We ran r²SCAN+U on trigonal Br6 K1 Na1 U1 (space group P-31c) and found that its uranium site moment is 1.97 μB.